Crystal & Case & Method & Remark & Projectile's kinetic energy 1.3 fs into the simulation [eV] & Projectile's kinetic energy 16.5 fs into the simulation [eV] & Projectile's kinetic energy 30.6 fs into the simulation [eV] & Projectile's kinetic energy 44.7 fs into the simulation [eV] & Projectile's kinetic energy 59 fs into the simulation [eV] & Projectile's kinetic energy 73.5 fs into the simulation [eV] \\
\hline
bare (111) face of Pt & one impact of a neutral 14.3 eV Xe atom, 45° off-normal incidence, aimed along a line 1.63 Å from one top-layer Pt atom and 1.95 Å from another, substrate temperature 0 K, depths relative to the highest substrate atom, negative above it & r2SCAN molecular dynamics & one trajectory, not a mean & 14.36 & 14.40 & 14.43 & 14.35 & 13.95 & 12.82 \\